DFT results

We ran r2SCAN+rVV10 on the etch step F(g) → F (on its neighbour Si), with none of the surface's bonds parted (the first reaction of F• near the Si-Si dimer bond of (*Si)2(*SiI)SiI) on Si(100)-(2×1):I with one I on each dimer atom (1.18 nm² surface cell) (remark: includes the strain of a crowded layer; its electronic state is in doubt) and found that its zero-point correction to the reaction energy (from the separated reactants to the product) is 0.05 eV.